Simulation summary

- diamond cubic Si (Fd-3m), Zn_Si, charge 0, spin 1, about C3v symmetry, nucleus: Si with 1 Zn at 2.34 Å and 3 Si at 2.34 Å, 2.34 Å from the atom with the most spin: DD-PBE0 on HSE06 geometries (remark: the ground state is unsure; sensitive to the k-mesh; rough, as it's sensitive to the k-mesh; the isotropic part lacks core polarization) ²⁹Si isotropic hyperfine coupling constant 8.38 MHz, ²⁹Si anisotropic HFCC A_aniso (A∥ = A_iso + 2A_aniso) 0.71 MHz
- 4H-SiC (P63mc), interstitial C next to interstitial O, 4H polytype, charge +1, spin 1/2, about Cs symmetry, nucleus: Si with 4 C at 1.86 to 1.88 Å, 2.76 Å from the atom with the most spin, mean of 2 alike: r²SCAN on HSE06 geometries (remark: the isotropic part lacks core polarization) ²⁹Si isotropic hyperfine coupling constant -98.3 MHz, ²⁹Si anisotropic HFCC A_aniso (A∥ = A_iso + 2A_aniso) -6.39 MHz